DFT results

formula	case	method	remark	result
monoclinic arsenic triselenide	selenium-site phosphorus (PSe), 4e Wyckoff site, 2 As neighbours, mean distance 2.41 Å	DD-RSH-CAM	-	distance from the P atom to its nearest neighbour, Se (charge +1) 2.27 Å; displacement of the P atom from the lattice site (charge +1) 0.36 Å; distance from the P atom to its nearest neighbour, As (charge -1) 2.29 Å; displacement of the P atom from the lattice site (charge -1) 0.40 Å
wurtzite cadmium selenide	selenium-site phosphorus (PSe)	hybrid DFT (HSE06)	-	distance from the P atom to its nearest neighbour, Se (charge +3) 2.32 Å; displacement of the P atom from the lattice site (charge +3) 2.32 Å; distance from the P atom to its nearest neighbour, Se (charge +1) 2.35 Å; displacement of the P atom from the lattice site (charge +1) 0.98 Å; distance from the P atom to its nearest neighbour, Cd (charge 0) 2.51 Å; displacement of the P atom from the lattice site (charge 0) 0.06 Å
orthorhombic germanium selenide	phosphorus in an interstitial position (Pᵢ)	DD-RSH-CAM	this charge state isn't settled	distance from the P atom to its nearest neighbour, Se (charge +3) 2.21 Å; distance from the P atom to its nearest neighbour, Se (charge +2) 2.21 Å; distance from the P atom to its nearest neighbour, Se (charge 0) 2.18 Å; distance from the P atom to its nearest neighbour, Se (charge -1) 2.19 Å